Simulation summary

LuAlB4 (Cmmm), wavelength: 633, thickness: 10 by r²SCAN+rVV10, for the best-conducting or the mean polarisation → energy of the lowest-lying plasmon mode for the most conducting or the mean polarization 20.31 eV
LuZr3S6 (C2/m), wavelength: 633, thickness: 200 by PBEsol, for the best-conducting or the mean polarisation (remark: above a zero of ε1 at 1.69 eV that is too damped to count) → energy of the lowest-lying plasmon mode for the most conducting or the mean polarization 19.42 eV
KNa<sub>4</sub>Au intermetallic (P4/mmm) by r²SCAN, for the best-conducting or the mean polarisation → energy of the lowest-lying plasmon mode for the most conducting or the mean polarization 6.03 eV
Y2TcRu2Al (C2/m), wavelength: 450, thickness: 10 by PBEsol, for the best-conducting or the mean polarisation → energy of the lowest-lying plasmon mode for the most conducting or the mean polarization 15.66 eV
AuSb<sub>4</sub> (gold antimonide) (R-3m) by r²SCAN, for the best-conducting or the mean polarisation → energy of the lowest-lying plasmon mode for the most conducting or the mean polarization 15.82 eV
Ta<sub>3</sub>Al<sub>5</sub>C<sub>2</sub> (tantalum aluminum carbide) (P-3m1) by r²SCAN, for the best-conducting or the mean polarisation → energy of the lowest-lying plasmon mode for the most conducting or the mean polarization 19.29 eV
Ca<sub>2</sub>Mg<sub>3</sub>Zn intermetallic (P6<sub>3</sub>/mmc) by r²SCAN, for the best-conducting or the mean polarisation → energy of the lowest-lying plasmon mode for the most conducting or the mean polarization 10.58 eV
RhSi (Pm-3m), wavelength: 633, thickness: 10 by PBEsol, for the best-conducting or the mean polarisation → energy of the lowest-lying plasmon mode for the most conducting or the mean polarization 20.77 eV
ZnAl<sub>3</sub> intermetallic (Pm-3m) by r²SCAN, for the best-conducting or the mean polarisation → energy of the lowest-lying plasmon mode for the most conducting or the mean polarization 15.84 eV
CsCu2S2 (Imm2) by r²SCAN+rVV10, for the best-conducting or the mean polarisation → energy of the lowest-lying plasmon mode for the most conducting or the mean polarization 1.72 eV
Pb<sub>2</sub>NbS<sub>2</sub> (lead niobium sulfide) (R3m) by r²SCAN+rVV10, for the best-conducting or the mean polarisation → energy of the lowest-lying plasmon mode for the most conducting or the mean polarization 17.19 eV
Li2NiGe3 (P63/mmc), wavelength: 155, thickness: 10 by r²SCAN, for the best-conducting or the mean polarisation (remark: above a zero of ε1 at 0.56 eV that is too damped to count) → energy of the lowest-lying plasmon mode for the most conducting or the mean polarization 16.12 eV
Hf3AlC2 MAX phase (P63/mmc) by r²SCAN, for the best-conducting or the mean polarisation (remark: above a zero of ε1 at 1.65 eV that is too damped to count) → energy of the lowest-lying plasmon mode for the most conducting or the mean polarization 17.87 eV
Nb<sub>2</sub>Se (niobium selenide) (P4/nmm) by r²SCAN+rVV10, for the best-conducting or the mean polarisation → energy of the lowest-lying plasmon mode for the most conducting or the mean polarization 21.50 eV
Sr<sub>2</sub>Os<sub>3</sub>B<sub>5</sub> (strontium osmium boride) (C2) by r²SCAN, for the best-conducting or the mean polarisation → energy of the lowest-lying plasmon mode for the most conducting or the mean polarization 17.10 eV
Y<sub>2</sub>MgRu<sub>2</sub> intermetallic (Immm) by r²SCAN, for the best-conducting or the mean polarisation (remark: above a zero of ε1 at 2.20 eV that is too damped to count) → energy of the lowest-lying plasmon mode for the most conducting or the mean polarization 12.79 eV